Crystal  Symmetry  System  Method  Remark  Average transverse strain [%]
tetragonal rutile tin dioxide  -  -0.75% strain applied along the [001] axis  PBE  -  0.275
TiMoSeS  P3m1, no. 156  -0.75% strain applied along the [11-20] axis  PBEsol  -  0.209
WMoSe2Te2  P-6m2, no. 187  +2.25% strain applied along the [1-100] axis  rVV10  -  -0.468
SnSi5C6  P3m1  -3% uniaxial strain along [11-20]  LDA  -  0.472
gamma-TiCu  P4/nmm  -1.5% uniaxial strain along [110]  r2SCAN  -  0.465
Pb2RuTaO6  P4/mmm, no. 123  +2% strain applied along the [001] axis  PBEsol  -  -0.394
Cu2ZrP2  P-3m1, no. 164  +1.2% strain applied along the [0001] axis  PBEsol  doubtful  -0.311
L10 PdZn  -  -1.6% strain applied along the [001] axis  PBEsol  -  0.671
B2AlP2As  P3m1, no. 156  -1.2% strain applied along the [0001] axis  PBE  -  0.205
CdZn2S3  P3m1, no. 156  +3% strain applied along the [11-20] axis  PBE  -  -0.912
In2Ga2SSe3  P3m1, no. 156  -1% strain applied along the [11-20] axis  PBE+D3(BJ)  -  0.230
ordered MnS0.5Te0.5  Pm, no. 6  +1.5% strain applied along the [100] axis  PBEsol  -  -0.586